{"compound": "N4 Ta2 Zn1", "space_group": "No. 227", "method": "r2SCAN", "remark": "without LO-TO splitting", "top zone-centre optical mode [cm⁻¹]": 758}
{"compound": "V2Ru", "space_group": "P-3m1", "method": "PBEsol", "electron-phonon resistivity at 300 K [μΩ cm]": 12.5}
{"compound": "Bi2 Ge1 Mg1", "space_group": "No. 122", "method": "WC", "remark": "doubtful: it includes the strain energy of another functional's geometry", "heat of formation [eV per atom]": 0.09}
{"compound": "K2HgSnSe4", "space_group": "I-42m", "system": "at 2 GPa", "method": "PBEsol", "remark": "without LO-TO splitting", "top zone-centre optical mode [cm⁻¹]": 238}
{"compound": "Ta3Ir5", "space_group": "Amm2", "system": "at 3 GPa", "method": "r2SCAN", "unit-cell parameter a [Å]": 4.522, "unit cell dimension b [Å]": 5.591, "c [Å]": 9.640, "crystallographic density D_x [g/cm³]": 20.50, "mean nearest-neighbor separation [Å]": 2.709, "shortest center-to-vertex distance in the Ir coordination polyhedron [Å]": 2.698}
{"compound": "Sc2 Te3", "space_group": "No. 167", "method": "PET-MAD-S 1.6 (machine-learned potential)", "remark": "without LO-TO splitting", "top zone-centre optical mode [cm⁻¹]": 261}
{"compound": "Al4 Pt1 Rh3", "space_group": "No. 123", "method": "MACE-MPA-0 (machine-learned potential)", "remark": "doubtful: the cell is unstable against strain in DFT", "elastic stiffness constant C44 [GPa]": 98.12, "polycrystalline Poisson's ratio ν (Hill average)": 0.349, "v_L (polycrystal) [km s⁻¹]": 5.537, "v_t (polycrystal) [km s⁻¹]": 2.666, "Debye temperature Θ_D from the average sound velocity [K]": 372.1}
{"compound": "Cd4 Hg1 Se1 Te4", "space_group": "No. 82", "system": "-1.2% [110] uniaxial strain", "method": "r²SCAN0+SOC", "computed band-gap energy [eV]": 1.77}
{"compound": "RhAg4", "space_group": "I4/m", "system": "-1.2% uniaxial strain along [001]", "method": "MS0", "density of electronic states g(E) within roughly 0.2 eV on either side of the Fermi level [states/eV per atom]": 0.484, "total energy per atom referenced to zero strain [meV atom⁻¹]": 0.523, "axial stress under uniaxial loading (tensile positive) [GPa]": -0.817}
{"compound": "Ag1 Ba1 Ga3", "space_group": "No. 119", "method": "r2SCAN", "wavenumber of the lowest-lying optical phonon at the Brillouin zone centre (negative if imaginary) [cm⁻¹]": 53.78}
{"compound": "Mo2 Nb1 W1", "space_group": "No. 44", "method": "r2SCAN", "electron-phonon resistivity at 300 K [μΩ cm]": 4.6}
{"compound": "Ba2 H2 S1", "space_group": "No. 139", "method": "HSE06", "highest Γ-point phonon frequency of the simulation cell [cm⁻¹]": 920.9}
{"compound": "Ga2 N1", "space_group": "No. 166", "method": "HSE06", "wavenumber of the lowest-lying optical phonon at the Brillouin zone centre (negative if imaginary) [cm⁻¹]": 28.04}
{"compound": "HfTiNbSn", "space_group": "P4mm", "method": "r²SCAN+SOC", "volume [Å³ per atom]": 19.5}
{"compound": "Mg2AgGaTe4", "space_group": "I-42m", "system": "+4.5% uniaxial strain along [001]", "method": "PET-OMAD-S (machine-learned potential)", "remark": "without LO-TO splitting", "top zone-centre optical mode [cm⁻¹]": 259}
{"compound": "O3 Sc2", "space_group": "No. 12", "system": "with the lattice vectors of Ga₂O₃", "method": "PBEsol", "n_avg (long-wavelength limit, mean over directions)": 2.209, "measured": "unstrained O3 Sc2 (Ia-3): refractive index 1.91"}
{"compound": "F6 Hg1 Na3", "space_group": "No. 146", "system": "under 16 GPa", "method": "r²SCAN+D3(BJ)-ATM", "volume [Å³ per atom]": 11.0}
{"compound": "Ca4 Sn1 Te5", "space_group": "No. 139", "method": "MACE-MPA-0 (machine-learned potential)", "incompressibility [GPa]": 36}
{"compound": "Mo1 Nb2 Ru1", "space_group": "No. 225", "method": "r2SCAN", "elastic stiffness constant C44 [GPa]": 84.55, "polycrystalline Poisson's ratio ν (Hill average)": 0.302, "v_L (polycrystal) [km s⁻¹]": 6.298, "v_t (polycrystal) [km s⁻¹]": 3.356, "Debye temperature Θ_D from the average sound velocity [K]": 441.2}
{"compound": "Cl4 F2 Na2 Sn1", "space_group": "No. 12", "method": "HSE06", "volume [Å³ per atom]": 22.1}
{"compound": "InGaAlN3", "space_group": "P3m1", "system": "at 2.5 GPa", "method": "r2SCAN", "wavenumber of the lowest-lying optical phonon at the Brillouin zone centre (negative if imaginary) [cm⁻¹]": 91.45, "average κ_L at 300 K [W/m·K]": 72.33, "κ_lat ⊥ c at 300 K [W/m·K]": 86.57, "c-axis component of the lattice thermal conductivity tensor at 300 K [W/m·K]": 43.84, "mean κ_lat of the monoisotopic crystal at T = 300 K [W/m·K]": 74.46}
{"compound": "As4 Cd1 Mg1 Si2", "space_group": "No. 82", "method": "PBEsol", "orientationally averaged effective hole mass (harmonic average) [m_0]": 0.198, "G_Hill [GPa]": 29.55, "polycrystalline Young's modulus (Hill) [GPa]": 77.00, "elastic stiffness constant C11 [GPa]": 98.63, "elastic stiffness constant C12 [GPa]": 49.44}
{"compound": "Hg6 S1 Se1 Te4", "space_group": "No. 156", "system": "with the lattice vectors of Cd₆SSeTe₄", "method": "r2SCAN", "mean nearest-neighbor separation [Å]": 2.736, "avg. NN distance at the Hg site (4 neighbors) [Å]": 2.765}
{"compound": "Mg1 S2 Se1 Zn2", "space_group": "No. 156", "system": "with the lattice vectors of CdZn₂S₂Se", "method": "HSEsol", "computed minimum direct energy gap [eV]": 2.525}
{"compound": "In2SeMoO8", "space_group": "Cmmm", "method": "PBEsol", "remark": "without LO-TO splitting", "top zone-centre optical mode [cm⁻¹]": 781}
{"compound": "Cu2 Pt1 Zn3 Zr3", "space_group": "No. 189", "method": "PBEsol", "wavenumber of the lowest-lying optical phonon at the Brillouin zone centre (negative if imaginary) [cm⁻¹]": 100.2}
{"compound": "NaCu4P3", "space_group": "R-3m", "method": "PBEsol", "volume [Å³ per atom]": 15.6}
{"compound": "As4 Au4 Ge1 Sn3", "space_group": "No. 1", "method": "B1WC", "computed band-gap energy [eV]": 0.50}
{"compound": "As1 F6 Tl1", "space_group": "No. 148", "method": "PBEsol", "volume [Å³ per atom]": 15.7}
{"compound": "Y2Si3N6", "space_group": "C2/m", "method": "PBEsol", "static dielectric constant κ": 28.3}
{"compound": "Cr1 Mn2 Pt1", "space_group": "No. 123", "method": "r2SCAN", "remark": "doubtful: it relaxed to a cell whose proportions differ from the given one's by over 8%; without LO-TO splitting", "top zone-centre optical mode [cm⁻¹]": 277}
{"compound": "Ca1 Ga3", "space_group": "No. 221", "method": "PBEsol", "Debye temperature Θ_D from the average sound velocity [K]": 325.3}